DFT (r2SCAN) gives interstitial F at the (211) twin boundary in θ-CuAl2 (areal solute density 1.36 atoms/nm²) (remark: not checked against measurements; may include another fault beside the boundary) an E_seg (best site, relative to the matching site in bulk CuAl₂, negative if bound) of -0.47 eV.